Simulation summary

* initially bare monoclinic HfO2(-111), then modified (added HF: 0.8 per nm²), recoil ejection of Hf from the surface, kick along the outward normal to the Hf atom, which has 6 Hf-O and 1 Hf-F bonds to the surface and lies 1.71 Å below the highest atom, 1.31 nm² cell at 0 K, one trajectory after a recoil of 25.3 eV, the departing fragment being the kicked atoms with any ligands that hung on them, less any that have broken away: r²SCAN molecular dynamics F_restore on the departing fragment, t = 113.43 fs 0.25 eV/Å, F_restore on the departing fragment, t = 146.25 fs 2.16 eV/Å, F_restore on the departing fragment, t = 177.22 fs -2.78 eV/Å, F_restore on the departing fragment, t = 206.95 fs 0.30 eV/Å, F_restore on the departing fragment, t = 241.94 fs -3.01 eV/Å